First-principles data

Mo2Zr2C3N in R-3m; DFT-r2SCAN; calculated band gap 0.0 eV
orthorhombic B4N3P in Imm2, #44; PBE+D3(BJ); calculated band gap 0.4 eV
rhombohedral WMo6 in R-3, #148; DFT-PBEsol; calculated band gap 0.0 eV
trigonal VHfSSe3 in P3m1, #156, spin-paired calculation; PBE+D3(BJ); calculated band gap 0.0 eV
Sr2ZrPbO6 in P4/mmm; DFT-PBE; calculated band gap 1.6 eV
tetragonal niobium nitride (NbN) in I41md, #109, biaxially strained by -0.75% in the (001) plane; PBE0@PBE; calculated band gap 1.4 eV [experimental value: unstrained NbN (phase not stated): band gap = 0 eV (a metal, no gap)]
trigonal Ba2SrSn3O9 in P-3m1, #164, lattice fixed to that of Ba2SrTi3O9; WC; calculated band gap 1.4 eV
LaYO3 in P3m1, -1.2% biaxial strain in the (0001) plane; PW91; calculated band gap 4.1 eV
delta-tungsten mononitride, uniaxially strained by +0.75% along [11-20]; DFT (LDA); calculated band gap 0.0 eV
beta-SnSe in Cmcm; GW (G₀W₀@PBE) (remark: doubtful); calculated band gap 0.3 eV [experimental value: SnSe (orthorhombic distorted rock salt): band gap = 0.9 eV (300 K, indirect)]
trigonal Zr2S2TeSe in P3m1, #156; DFT-HSE06; calculated band gap 0.0 eV
MoSeTe in P-6m2; GW (G₀W₀@PBE); calculated band gap 1.0 eV
cubic boron antimonide; DFT-PBE; calculated band gap 0.8 eV
hexagonal WMo6C7 in P-6m2, #187; TPSS; calculated band gap 0.0 eV
monoclinic HfSnO4 in P21/m, #11, ordered P21/m structure with 40% unlike-atom pairs; PBE0@PBE; calculated band gap 5.3 eV
orthorhombic WMo2Si6 in C222, #21, uniaxially strained by -4.5% along [010]; DFT-PBEsol; calculated band gap 0.0 eV